Simulation summary

GGA-PBEsol predicts that Li2AgBiI6 (No. 146) has a formation enthalpy of -0.88 eV per atom. MS0 predicts that In3AlAs3Bi (No. 160) has a formation enthalpy of -0.20 eV per atom. HSE gives In4AlN2As3 (No. 160) a formation enthalpy of 0.04 eV per atom. PET-OMAD-S (machine-learned potential) gives PbCdSnSe3 (No. 156) a formation enthalpy of -0.48 eV per atom. GGA-PBEsol gives MgCdSi2Sb2P2 (No. 5) a formation enthalpy of -0.09 eV per atom. HSE gives C40 TaSi2 a formation enthalpy of -0.54 eV per atom. Experiment gives TaSi2 (P6422) a formation enthalpy of -28 kcal/mol (approximate value). LDA predicts that LuAlBr4Cl2 (No. 5) (remark: doubtful: it includes the strain energy of another functional's geometry) has a formation enthalpy of -1.87 eV per atom. r²SCAN gives NaIn2ClBr2 (No. 139) a formation enthalpy of -1.19 eV per atom. GGA-PBEsol gives Sc2ZnGeN4 (No. 82) a formation enthalpy of -0.95 eV per atom. HSE predicts that Ta3Si2 (No. 127) has a formation enthalpy of -0.67 eV per atom. WC predicts that MgLaPtGe2 (I-4m2) has a formation enthalpy of -0.84 eV per atom. r²SCAN gives tetragonal BaO2 (I4/mmm) a formation enthalpy of -2.09 eV per atom. In experiments on it, the formation enthalpy is -634 kJ/mol, or -2.19 eV/atom (298 K).